Formula & Space group & Case & Functional & Remark & Electron mass in HSE06, in the lightest direction [mₑ] & Electron mass in HSE06, in the heaviest direction [mₑ] & Density-of-states mass of the electrons in HSE06 [mₑ] & Assured density-of-states mass of the electrons in HSE06 [mₑ] & Complexity factor of the electrons in HSE06 & Assured complexity factor of the electrons in HSE06 \\
\hline
Ac2NiMnO6 & Fm-3m & carriers: electrons & HSE06 & without spin-orbit coupling & 0.69 & 0.69 & 0.92 & 0.92 & 1.6 & 1.6 \\